Simulation summary

orthorhombic TiGe2(010)/NaTl-type LiGa(111)
functional: r²SCAN+rVV10
interface separation energy: 1.27 J m⁻²
minimum distance across the interface d_min: 2.57 angstrom
V_CPD: 1.49 eV

Fm-3m Ag(100) on Fddd RuGa2(111)
functional: r²SCAN+rVV10
remark: this method failed a lab check: work of separation
interface separation energy: 2.11 J m⁻²

hexagonal Ba4Ta2O9(0001) covered by rhombohedral Tl2O(0001)
functional: r²SCAN+rVV10 with HSE06 band edges
VBO (Tl2O − Ba4Ta2O9): -0.341 eV
CBO (Tl2O − Ba4Ta2O9): -4.98 eV

2D heterostructure ZrNI/ZrNCl
functional: r²SCAN+rVV10 with HSE06 band edges
remark: this method failed a lab check: barrier for holes
VBO (ZrNCl − ZrNI): -2.06 eV

rhombohedral SrCN2(01-12)/hexagonal GaN(11-20)
functional: r²SCAN+rVV10
interface separation energy: 0.911 J m⁻²
minimum distance across the interface d_min: 2.07 angstrom
interface dipole barrier: -1.80 eV

face-centered cubic Ag(110)/cubic CdS(110)
functional: r²SCAN+rVV10
minimum distance across the interface d_min: 2.52 angstrom
interface dipole barrier: -0.915 eV

P63/mmc Zr(0001) on R-3m NaLuS2(0001), fit 3
functional: r²SCAN+rVV10
minimum distance across the interface d_min: 3.12 angstrom
interface dipole barrier: 2.09 eV

WSTe on MoTe2
functional: r²SCAN+rVV10 with HSE06 band edges
CBO (WSTe − MoTe2): 0.694 eV

fcc Pt(111)/trigonal GaPO4(0001)
functional: r²SCAN+rVV10
minimum distance across the interface d_min: 2.09 angstrom
interface dipole barrier: -1.08 eV

antiperovskite Ti3InN(111)/rhombohedral GeSb2Te4(0001)
functional: r²SCAN+rVV10
minimum distance across the interface d_min: 2.63 angstrom
interface dipole barrier: 0.208 eV

Pm-3m YZn(100) on Pm-3m VIr3(100)
functional: r²SCAN+rVV10
interface separation energy: 4.51 J m⁻²
minimum distance across the interface d_min: 2.55 angstrom
V_CPD: -1.88 eV

tetragonal AlInAs2(001) [zincblende (100)] covered by tetragonal BaMoO4(001)
functional: r²SCAN+rVV10 with HSE06 band edges
VBO (BaMoO4 − AlInAs2): -4.11 eV
CBO (BaMoO4 − AlInAs2): 0.0143 eV

orthorhombic Pd3S(110)/C15 MgCu2(100)
functional: r²SCAN+rVV10
interface separation energy: 3.31 J m⁻²
minimum distance across the interface d_min: 2.27 angstrom
V_CPD: 1.22 eV

Pm-3m LaAlO3(110) on I-42d CuGaS2(101), fit 2
functional: r²SCAN+rVV10
interface separation energy: 1.20 J m⁻²
minimum distance across the interface d_min: 1.88 angstrom
interface dipole barrier: -1.30 eV

face-centered cubic Ag(100)/pyrite-type PtAs2(100)
functional: r²SCAN+rVV10
remark: this method failed a lab check: work of separation
interface separation energy: 1.78 J m⁻²

tetragonal Zr5Te4(110)/tetragonal CoPt(001)
functional: r²SCAN+rVV10
interface separation energy: 2.26 J m⁻²
minimum distance across the interface d_min: 2.59 angstrom
V_CPD: -1.67 eV

GaP0.6875Sb0.3125/Zn0.25Cd0.125Mg0.625S0.875Te0.125 on AlAs0.8125P0.1875(110)
functional: HSE06 + spin-orbit coupling
remark: this method failed a lab check: barrier for electrons
CBO (Zn0.25Cd0.125Mg0.625S0.875Te0.125 − GaP0.6875Sb0.3125): -0.0451 eV

Ti2WSi6 (C222)
functional: r²SCAN
magnetic moment: 0.00 μB/atom

orthorhombic Y3Ge4(001)/monoclinic Nb2O5(100)
functional: r²SCAN+rVV10
minimum distance across the interface d_min: 2.15 angstrom
interface dipole barrier: -2.19 eV

P-43m Cu3TaTe4(100) on I-42m Cu2HgSiTe4(001)
functional: r²SCAN+rVV10
interface separation energy: 0.723 J m⁻²
minimum distance across the interface d_min: 2.58 angstrom
interface dipole barrier: -0.436 eV

AlP0.3125Sb0.6875/In0.625Al0.375As heterostructure, pseudomorphic on In0.625Al0.375As(001)
functional: HSE06 + spin-orbit coupling
CBO (In0.625Al0.375As − AlP0.3125Sb0.6875): -0.529 eV
VBO (AlP0.3125Sb0.6875 − In0.625Al0.375As): 0.301 eV
calculated bandgap of AlP0.3125Sb0.6875: 1.36 eV
calculated bandgap of In0.625Al0.375As: 1.13 eV

Mo2C deposited on AlAs(001)
functional: r²SCAN
interface energy per unit area: 1.99 J m⁻²

YCoSi2 (Cmcm)
functional: r²SCAN
shear modulus of elasticity: 66 GPa
Young modulus: 169 GPa

tetragonal ZrO2(100) covered by SiC(110) (F-43m)
functional: r²SCAN+rVV10 with HSE06 band edges
VBO (SiC − ZrO2): 2.50 eV
CBO (SiC − ZrO2): -0.970 eV
experiment: the interface of ZrO2 with SiC (4H): conduction band offset = 1.6 eV (ZrO2's edge is the higher)

Zn4Se3S (P-43m)
functional: HSE06 with spin-orbit coupling where it matters, over all directions
conduction-band effective mass: 0.16 m_e

1L MoSSe (S side down)/Ta2Se interface
functional: r²SCAN+rVV10
unrelaxed interfacial cleavage energy: 0.370 J m⁻²
interlayer spacing at the contact: 3.25 angstrom
work function Φ of the contact: 3.76 eV
sheet-induced vacuum level shift: 0.0680 eV

2D heterostructure MoSe2/GaGeTe
functional: r²SCAN+rVV10 with HSE06 band edges
CBO (MoSe2 − GaGeTe): -0.0427 eV

cubic Rb2Se(111)/hexagonal Sc2O2S(0001)
functional: r²SCAN+rVV10
interface separation energy: 0.204 J m⁻²
minimum distance across the interface d_min: 3.10 angstrom
interface dipole barrier: -0.514 eV

Ir3Nb/a-ZrO2
functional: r²SCAN with HSE06 band edges
remark: a learned potential made the glass; doubtful
p-SBH: 3.40 eV

fcc Cu(111)/cubic Mg3NF3(100)
functional: r²SCAN+rVV10
minimum distance across the interface d_min: 2.06 angstrom
interface dipole barrier: 1.97 eV

Li2AlF5 (Cmcm)
functional: r²SCAN
minimum coincidence cell area A_min on Ge(001) (misfit ≤ 2%): 193 Å²
misfit strain for the best simple lattice match to Ge(001): 12.9 %

orthorhombic LaGaO3(001)/orthorhombic CaBr2(010), fit 2
functional: r²SCAN+rVV10
interface separation energy: 0.879 J m⁻²
minimum distance across the interface d_min: 2.25 angstrom
interface dipole barrier: -1.15 eV